First-principles data

compound	space group	method	result
V2TiO5	Cc	r2SCAN+U	E(lowest non-altermagnetic order) − E(lowest altermagnetic order) -12.0 meV per magnetic atom
Zn4P2S	P43212	r2SCAN+rVV10	ρ_calc 4.54 g/cm3; energy above the convex hull of competing phases 24 meV atom⁻¹; atomisation energy per atom 2.85 eV/atom